ZrVCuAgGa4 (Pmm2) by HSE06 (remark: doubtful: the cells may be in different spin or electronic states, so their differences needn't come from the stated change) -> mean atomic volume 16.0 A^3/atom
HfIrSn (F-43m) by PET-OMat-S (machine-learned potential) -> mean atomic volume 21.5 A^3/atom
BaSr3Mg2Si4O14 (Cm) by rigid-ion Morse (force field) -> mean atomic volume 14.8 A^3/atom
Fr3OI (P6_3/mmc) by r2SCAN -> mean atomic volume 43.6 A^3/atom
Zr12Mn2CuAu (Cmmm) by PBEsol -> mean atomic volume 19.5 A^3/atom
BaSr3Sn2O8 (Cm) by PBEsol -> mean atomic volume 15.2 A^3/atom
Ba3GeO (Pm-3m) by PBEsol -> mean atomic volume 30.4 A^3/atom
BeCd4Se5 (I-4) by PBEsol -> mean atomic volume 25.4 A^3/atom